First-principles data

At the r2SCAN on HSE06 geometries level, Pd on Mg's site in MgO (space group Fm-3m) (charge -1, spin 1/2, about D4h symmetry, nucleus: Mg with 6 O at 2.09 to 2.13 Å, 2.95 Å from the atom with the most spin, mean of 4 alike) (remark: the isotropic part lacks core polarization) shows an isotropic HFCC of magnesium-25 of 0.54 MHz and a ²⁵Mg axial hyperfine parameter b (A∥ = a + 2b) of -0.14 MHz.
At the PBEsol on HSE06 geometries level, Mg on Al's site next to Mg on Al's site in θ-Al2O3 (space group C2/m) (charge +1, spin 3/2, on the Al site with 4 O at a mean 1.77 Å and the Al site with 6 O at a mean 1.93 Å, about C1 symmetry, nucleus: Mg with 6 O at 1.96 to 2.12 Å, part of the defect, 2.06 Å from the atom with the most spin) (remark: the isotropic part lacks core polarization) shows an isotropic HFCC of magnesium-25 of 0.71 MHz and a ²⁵Mg axial hyperfine parameter b (A∥ = a + 2b) of -0.08 MHz.
According to HSE06, In at the Ga position adjacent to Mg at the Ga position in beta-Ga2O3 (space group No. 12) (charge +1, spin 1, on the Ga site with 6 O at a mean 2.00 Å and the Ga site with 6 O at a mean 2.00 Å, about C1 symmetry, nucleus: Mg with 6 O at 1.96 to 2.15 Å, part of the defect, 2.15 Å from the atom with the most spin) (remark: the isotropic part lacks core polarization) has an isotropic HFCC of magnesium-25 of 2.01 MHz and a ²⁵Mg axial hyperfine parameter b (A∥ = a + 2b) of 0.14 MHz.
At the HSE06 level, Mg on Al's site next to interstitial H in wurtzite AlN (space group P63mc) (charge +1, spin 1/2, about Cs symmetry, nucleus: Mg with 4 N at 1.98 to 2.23 Å, part of the defect, 2.23 Å from the atom with the most spin) (remark: the isotropic part lacks core polarization) shows an isotropic HFCC of magnesium-25 of 10.6 MHz and a ²⁵Mg axial hyperfine parameter b (A∥ = a + 2b) of -1.86 MHz.
At the HSE06 level, Mg at the Si position adjacent to an interstitial O atom in 4H-CSi (space group No. 186) (4H polytype, charge +1, spin 1/2, on the quasi-cubic site of Si, about C1 symmetry, nucleus: Mg with 1 O at 1.99 Å and 4 C at 2.02 to 2.46 Å, part of the defect, 2.1 Å from the atom with the most spin) (remark: the isotropic part lacks core polarization) shows an isotropic HFCC of magnesium-25 of 4.75 MHz and a ²⁵Mg axial hyperfine parameter b (A∥ = a + 2b) of -4.18 MHz.